Calculated properties

When Bi2O2Se in I4/mmm, no. 139 is calculated with r²SCAN0, the calculated direct gap Eg,dir is 3.163 eV.
We ran r2SCAN on PbCr2O5 in P21/m (remark: not the ground state; without LO-TO splitting) and found that its ω_max(Γ) is 861 cm-1.
We ran r²SCAN+D3(BJ) on As2SO2 in C2, no. 5 (biaxial ε∥ = +3%, (001) plane) and found that its volume per atom is 20 A^3/atom.
We ran MACE-MPA-0 (machine-learned potential) on Ta3WFe2 in P4/mmm, no. 123 and found that its lowest zone-center optical phonon frequency (negative if imaginary) is 66.95 cm-1.